DFT results

1. aqueous cleavage of the Si-Si bond of Si(SiH3)(PH2)(OH)-SiH3 (a cluster model of silicon with phosphorus) by OH⁻, associative pathway, 3 additional explicit waters, etchant concentration 1 mol/L: ωB97M-V/SMD//B3LYP-D4 (remark: this method missed its lab check) Gibbs energy barrier at 25 °C (largest rise from the reactants or any minimum reached first) 58.1 kJ/mol, log10 of the Eyring rate per bond in s⁻¹ (25 °C, 1 mol/L of etchant) 2.6, log10 of the second-order Eyring rate constant per bond in L mol⁻¹ s⁻¹ (25 °C, dilute limit) 5.7
2. the aqueous cleavage of the Si-O bond of SiH2(OSiH3)-OSiH3 (a cluster model of hydrogen silsesquioxane) by H3PO4, 3 further explicit waters, etchant at 1 mol/L, associative path: ωB97M-V/SMD//B3LYP-D4 (remark: this method missed its lab check) Gibbs energy barrier at 25 °C (largest rise from the reactants or any minimum reached first) 69.1 kJ/mol, log10 of the Eyring rate per bond in s⁻¹ (25 °C, 1 mol/L of etchant) 0.7, log10 of the second-order Eyring rate constant per bond in L mol⁻¹ s⁻¹ (25 °C, dilute limit) 0.7
3. aqueous cleavage of the Si-O bond of Si(OH)-O at a corner of the cube Si8O12, whose other corners bear H (a cluster model of SiO2) by HF with H3O⁺, with 3 extra water molecules treated explicitly, 1 mol L⁻¹ preassembled etchant, via an associative pathway: ωB97M-V/SMD//B3LYP-D4 (remark: this method missed its lab check) Gibbs energy barrier at 25 °C (largest rise from the reactants or any minimum reached first) 85.3 kJ/mol, log10 of the Eyring rate per bond in s⁻¹ (25 °C, 1 mol/L of preassociated etchant) -2.1
4. water attack on a Si(CH$_{2}$SiH$_{3}$)F$_{2}$-CH$_{2}$SiH$_{3}$ cluster representing SiC or SiCO with Si–C bond rupture in aqueous medium, 3 additional explicit water molecules, pure water, direct pathway without an adduct: ωB97M-V/C-PCM//B3LYP-D4 (remark: this method missed its lab check) Gibbs energy barrier at 25 °C (largest rise from the reactants or any minimum reached first) 176.1 kJ/mol, log10 of the Eyring rate per bond in s⁻¹ (25 °C, in pure water) -18.1
5. the aqueous cleavage of the Si-C bond of Si(OH)3-CH2CH2SiH3 (a cluster model of SiC or SiCO) by water, 3 further explicit waters, in pure water, direct path with no adduct: LC-ωPBE-D3(BJ)/SMD//B3LYP-D4 (remark: this method missed its lab check) Gibbs energy barrier at 25 °C (largest rise from the reactants or any minimum reached first) 202.4 kJ/mol, log10 of the Eyring rate per bond in s⁻¹ (25 °C, in pure water) -22.7
6. wet-etch step in which H$_{3}$PO$_{4}$ in water breaks the Si-O bond of the SiO$_{2}$ cluster model Si(OH)$_{2}$F-OSiH$_{3}$, associative pathway, 3 additional explicit waters, etchant concentration 1 mol/L: r2SCAN-D4/SMD//B3LYP-D4 (remark: this method missed its lab check) Gibbs energy barrier at 25 °C (largest rise from the reactants or any minimum reached first) 61.5 kJ/mol, log10 of the Eyring rate per bond in s⁻¹ (25 °C, 1 mol/L of etchant) 2.0
7. aqueous cleavage of the Si-O bond of Si(OH)3-OB(OH)3⁻ (a cluster model of borosilicate glass) by acid hydrolysis with H3O⁺, associative pathway, 3 additional explicit waters, etchant concentration 1 mol/L: ωB97M-V/SMD//B3LYP-D4 (remark: this method missed its lab check) Gibbs energy barrier at 25 °C (largest rise from the reactants or any minimum reached first) 64.6 kJ/mol, log10 of the Eyring rate per bond in s⁻¹ (25 °C, 1 mol/L of etchant) 1.5, log10 of the second-order Eyring rate constant per bond in L mol⁻¹ s⁻¹ (25 °C, dilute limit) 4.9
8. reaction of aqueous OH⁻ with SiH$_{2}$(SiH$_{3}$)-Cl (a cluster model of Si after halogen etching) that breaks the Si-Cl bond, microsolvated by 3 additional H2O, c(etchant) = 1 mol/L, direct path without an adduct: DLPNO-CCSD(T)/CBS//B3LYP-D4 plus ωB97M-V/SMD solvation (remark: this method missed its lab check; rough, as its top isn't a saddle) Gibbs energy barrier at 25 °C (largest rise from the reactants or any minimum reached first) 31.4 kJ/mol, log10 of the Eyring rate per bond in s⁻¹ (25 °C, 1 mol/L of etchant) 7.3
9. reaction of aqueous HF with SiH(GeH$_{3}$)$_{2}$-H (a cluster model of SiGe) that breaks the Si-H bond, 1 M etchant, 3 more waters treated explicitly, direct channel with no intermediate adduct, distinct from the lowest-lying path found: ωB97M-V/C-PCM//B3LYP-D4 (remark: this method missed its lab check) Gibbs energy barrier at 25 °C (largest rise from the reactants or any minimum reached first) 98.6 kJ/mol
10. NH$_{3}$-assisted hydrolysis of the Si–F bond in Si(OSiH$_{3}$)$_{3}$–F (a cluster model of fluorinated SiO$_{2}$) in aqueous solution, associative pathway, 3 additional explicit waters, etchant concentration 1 mol/L: r2SCAN-D4/SMD//B3LYP-D4 (remark: this method missed its lab check) Gibbs energy barrier at 25 °C (largest rise from the reactants or any minimum reached first) 45.4 kJ/mol, log10 of the Eyring rate per bond in s⁻¹ (25 °C, 1 mol/L of etchant) 4.8
11. the aqueous cleavage of the Si-C bond of Si(OH)3-CH(SiH3)2 (a cluster model of SiC or SiCO) by HF2⁻, 3 further explicit waters, etchant at 1 mol/L, associative path: LC-ωPBE-D3(BJ)/SMD//B3LYP-D4 (remark: this method missed its lab check) Gibbs energy barrier at 25 °C (largest rise from the reactants or any minimum reached first) 136.8 kJ/mol, log10 of the Eyring rate per bond in s⁻¹ (25 °C, 1 mol/L of etchant) -11.2
12. the aqueous cleavage of the Ge-F bond of [GeF4-F]⁻ by water (helped by HF), 3 further explicit waters, etchant at 1 mol/L, an alternative to the lowest path found, associative path: PBE0-D3(BJ)/SMD//B3LYP-D4 (remark: this method missed its lab check) Gibbs energy barrier at 25 °C (largest rise from the reactants or any minimum reached first) 71.1 kJ/mol
13. aqueous reaction between the OH⁻ anion and SiH(SiH$_{3}$)$_{2}$-H (a cluster analogue of silicon) that breaks the Si–H bond, 4 additional explicit H₂O, etchant at 1 mol L⁻¹, alternative pathway (associative) rather than the lowest found: r2SCAN-D4/SMD//B3LYP-D4 (remark: this method missed its lab check) Gibbs energy barrier at 25 °C (largest rise from the reactants or any minimum reached first) 62.9 kJ/mol
14. Si-Si scission by HF(aq) (Si model cluster: Si(OH)$_{3}$-SiH$_{3}$), 3 additional explicit H₂O, etchant at 1 mol L⁻¹, alternative pathway (associative) rather than the lowest found: LC-ωPBE-D3(BJ)/SMD//B3LYP-D4 (remark: this method missed its lab check) Gibbs energy barrier at 25 °C (largest rise from the reactants or any minimum reached first) 95.3 kJ/mol
15. cleavage of the Si–Sn bond by aqueous OH⁻ in the Si(OH)$_{3}$-SnH$_{3}$ cluster model of SiGeSn, associative pathway, 3 additional explicit waters, etchant concentration 1 mol/L: ωB97M-V/SMD//B3LYP-D4 (remark: this method missed its lab check) Gibbs energy barrier at 25 °C (largest rise from the reactants or any minimum reached first) 50.0 kJ/mol, log10 of the Eyring rate per bond in s⁻¹ (25 °C, 1 mol/L of etchant) 4.0, log10 of the second-order Eyring rate constant per bond in L mol⁻¹ s⁻¹ (25 °C, dilute limit) 6.9
16. P-O cleavage in PO(OH)$_{2}$-OPO(OH)$_{2}$ (cluster model of PSG, water as reactant and solvent), 3 further explicit waters, in pure water, an alternative to the lowest path found, dissociative path: DLPNO-CCSD(T)/CBS//B3LYP-D4 plus ωB97M-V/SMD solvation (remark: this method missed its lab check; rough, as a constrained structure stands in for a saddle) Gibbs energy barrier at 25 °C (largest rise from the reactants or any minimum reached first) 127.0 kJ/mol
17. acid hydrolysis of the Si–C bond in the low-k organosilicate cluster model Si(OH)$_{2}$F-CH$_{3}$ by aqueous H$_{3}$O⁺, associative pathway, 3 additional explicit waters, etchant concentration 1 mol/L: LC-ωPBE-D3(BJ)/SMD//B3LYP-D4 (remark: this method missed its lab check; probably too high, as the hydronium must stay beside the bond) Gibbs energy barrier at 25 °C (largest rise from the reactants or any minimum reached first) 192.7 kJ/mol, log10 of the Eyring rate per bond in s⁻¹ (25 °C, 1 mol/L of etchant) -21.0
18. aqueous cleavage of the Si-H bond of Si(BH3⁻)(SiH3)(OH)-H (a cluster model of silicon with boron) by HF, associative pathway, 3 additional explicit waters, etchant concentration 1 mol/L: r2SCAN-D4/SMD//B3LYP-D4 (remark: this method missed its lab check) Gibbs energy barrier at 25 °C (largest rise from the reactants or any minimum reached first) 94.6 kJ/mol, log10 of the Eyring rate per bond in s⁻¹ (25 °C, 1 mol/L of etchant) -3.8
19. Si-O acid hydrolysis of Si(OCH$_{3}$)$_{2}$(CH$_{2}$CH$_{2}$CH$_{3}$)-OCH$_{3}$ by H$_{3}$O⁺(aq), associative pathway, 3 additional explicit waters, etchant concentration 1 mol/L: ωB97M-V/SMD//B3LYP-D4 (remark: this method missed its lab check; probably too high, as the hydronium must stay beside the bond) Gibbs energy barrier at 25 °C (largest rise from the reactants or any minimum reached first) 83.1 kJ/mol, log10 of the Eyring rate per bond in s⁻¹ (25 °C, 1 mol/L of etchant) -1.8, log10 of the second-order Eyring rate constant per bond in L mol⁻¹ s⁻¹ (25 °C, dilute limit) -1.8
20. aqueous reaction Si(NH$_{2}$)$_{2}$(OH)-OSiH$_{3}$ + H$_{3}$O⁺ (acid hydrolysis of the Si-O bond, silicon oxynitride cluster model), associative pathway, 3 additional explicit waters, etchant concentration 1 mol/L: PBE0-D3(BJ)/SMD//B3LYP-D4 (remark: this method missed its lab check; probably overstates the barrier, as another protonated group would leave first) Gibbs energy barrier at 25 °C (largest rise from the reactants or any minimum reached first) 61.9 kJ/mol, log10 of the Eyring rate per bond in s⁻¹ (25 °C, 1 mol/L of etchant) 1.9
21. silicon nitride wet-etch step in which aqueous H$_{3}$O⁺ breaks the Si-N bond of the model cluster Si(OH)$_{3}$-NH$_{2}$ by acid hydrolysis, 2 additional explicit H₂O, etchant at 1 mol L⁻¹, alternative pathway (associative) rather than the lowest found: ωB97M-V/SMD//B3LYP-D4 (remark: this method missed its lab check; ωB97M-V's Si-N barriers are far below those from measured etch rates) Gibbs energy barrier at 25 °C (largest rise from the reactants or any minimum reached first) 37.4 kJ/mol
22. cleavage of the Y–O bond by aqueous OH⁻ in the Y(OH)$_{2}$(H$_{2}$O)-OY(OH)$_{2}$(H$_{2}$O) cluster model of Y$_{2}$O$_{3}$, 1 M etchant, +3 explicit H2O, hydrolytic cleavage: r2SCAN-D4/SMD//B3LYP-D4 (remark: this method missed its lab check; the metal has fewer neighbors than in many solids, so may react far more easily than its film; the metal may hold too few waters; ωB97M-V's barriers on metals are below measured ones; forms with a further bridge, which can be much lower, were left out) Gibbs energy barrier at 25 °C (largest rise from the reactants or any minimum reached first) 30.7 kJ/mol, log10 of the Eyring rate per bond in s⁻¹ (25 °C, 1 mol/L of etchant) 7.4
23. wet-etch step in which HCl in water breaks the Ga-P bond of the GaP cluster model GaCl$_{2}$(H$_{2}$O)-PH$_{2}$, extra explicit H2O: 3, etchant: 1 mol/L, preassociated, pathway: metal binds incoming ligand first: r2SCAN-D4/SMD//B3LYP-D4 (remark: this method missed its lab check; the metal has fewer neighbors than in many solids, so may react far more easily than its film; the metal may hold too few waters; ωB97M-V's barriers on metals are below measured ones) Gibbs energy barrier at 25 °C (largest rise from the reactants or any minimum reached first) 22.1 kJ/mol, log10 of the Eyring rate per bond in s⁻¹ (25 °C, 1 mol/L of preassociated etchant) 8.9
24. aqueous cleavage of the Si-O bond of SiH-O at a corner of the cage Si4O6, whose other corners bear H (a cluster model of hydrogen silsesquioxane) by F⁻, associative pathway, 3 additional explicit waters, etchant concentration 1 mol/L: ωB97M-V/SMD//B3LYP-D4 (remark: this method missed its lab check; rough, as its top isn't a saddle) Gibbs energy barrier at 25 °C (largest rise from the reactants or any minimum reached first) 43.7 kJ/mol, log10 of the Eyring rate per bond in s⁻¹ (25 °C, 1 mol/L of etchant) 5.1
25. F⁻-induced Y–O bond scission in the Y$_{2}$O$_{3}$ model cluster YCl$_{2}$(H$_{2}$O)-OY(OH)$_{2}$(H$_{2}$O) in water, 3 additional explicit H₂O, etchant at 1 mol L⁻¹, path starting with binding of the new group at the metal center: ωB97M-V/SMD//B3LYP-D4 (remark: this method missed its lab check; the metal has fewer neighbors than in many solids, so may react far more easily than its film; the metal may hold too few waters; ωB97M-V's barriers on metals are below measured ones; forms with a further bridge, which can be much lower, were left out) Gibbs energy barrier at 25 °C (largest rise from the reactants or any minimum reached first) 53.3 kJ/mol, log10 of the Eyring rate per bond in s⁻¹ (25 °C, 1 mol/L of etchant) 3.5
26. the aqueous oxidation of the Si-Si bond of Si(OH)3-SiH3 (a cluster model of silicon) by ClO⁻, 3 further explicit waters, etchant at 1 mol/L, one-step oxidation: r2SCAN-D4/SMD//B3LYP-D4 (remark: this method missed its lab check) Gibbs energy barrier at 25 °C (largest rise from the reactants or any minimum reached first) 30.2 kJ/mol, log10 of the Eyring rate per bond in s⁻¹ (25 °C, 1 mol/L of etchant) 7.5
27. F⁻-induced Ge–Si bond scission in the SiGe model cluster Ge(SiH$_{3}$)(OH)$_{2}$-SiH$_{3}$ in water, 1 M etchant, 3 more waters treated explicitly, direct channel with no intermediate adduct, distinct from the lowest-lying path found: PBE0-D3(BJ)/SMD//B3LYP-D4 (remark: this method missed its lab check; ωB97M-V's barriers for Ge and SiGe are far above those from measured etch rates) Gibbs energy barrier at 25 °C (largest rise from the reactants or any minimum reached first) 121.7 kJ/mol
28. aqueous cleavage of the Si-Si bond of Si(BH3⁻)(SiH3)(OH)-SiH3 (a cluster model of silicon with boron) by HF2⁻, microsolvated by 3 additional H2O, c(etchant) = 1 mol/L, direct path without an adduct: ωB97M-V/SMD//B3LYP-D4 (remark: this method missed its lab check; continuum solvation is poor at so high a charge) Gibbs energy barrier at 25 °C (largest rise from the reactants or any minimum reached first) 83.7 kJ/mol, log10 of the Eyring rate per bond in s⁻¹ (25 °C, 1 mol/L of etchant) -1.9, log10 of the second-order Eyring rate constant per bond in L mol⁻¹ s⁻¹ (25 °C, dilute limit) -1.9
29. H$_{2}$PO$_{4}$⁻-assisted hydrolysis of the Si–O bond in Si(OH)$_{2}$F-OSi(OH)$_{3}$ (SiO$_{2}$ cluster model) in aqueous solution, associative pathway, 3 additional explicit waters, etchant concentration 1 mol/L: ωB97M-V/C-PCM//B3LYP-D4 (remark: this method missed its lab check) Gibbs energy barrier at 25 °C (largest rise from the reactants or any minimum reached first) 68.8 kJ/mol, log10 of the Eyring rate per bond in s⁻¹ (25 °C, 1 mol/L of etchant) 0.7
30. the aqueous cleavage of the Si-O bond of Si(OSiH3)3-OH (a cluster model of SiO2) by water (helped by H3PO4), 3 further explicit waters, etchant at 1 mol/L, an alternative to the lowest path found, associative path: LC-ωPBE-D3(BJ)/SMD//B3LYP-D4 (remark: this method missed its lab check) Gibbs energy barrier at 25 °C (largest rise from the reactants or any minimum reached first) 74.3 kJ/mol
31. splitting of the silicon–hydrogen bond of Si(SiH$_{3}$)(SnH$_{3}$)(OH)–H (a cluster mimicking SiGeSn) by the OH⁻ anion in water, associative pathway, 3 additional explicit waters, etchant concentration 1 mol/L: ωB97M-V/C-PCM//B3LYP-D4 (remark: this method missed its lab check) Gibbs energy barrier at 25 °C (largest rise from the reactants or any minimum reached first) 46.4 kJ/mol, log10 of the Eyring rate per bond in s⁻¹ (25 °C, 1 mol/L of etchant) 4.7
32. cleavage of the Ga–P bond by aqueous OH⁻ in the Ga(OH)$_{2}$(H$_{2}$O)-PH$_{2}$ cluster model of GaP, 1 M etchant, +3 explicit H2O, hydrolytic cleavage: r2SCAN-D4/SMD//B3LYP-D4 (remark: this method missed its lab check; the metal has fewer neighbors than in many solids, so may react far more easily than its film; the metal may hold too few waters; ωB97M-V's barriers on metals are below measured ones) Gibbs energy barrier at 25 °C (largest rise from the reactants or any minimum reached first) 87.4 kJ/mol, log10 of the Eyring rate per bond in s⁻¹ (25 °C, 1 mol/L of etchant) -2.5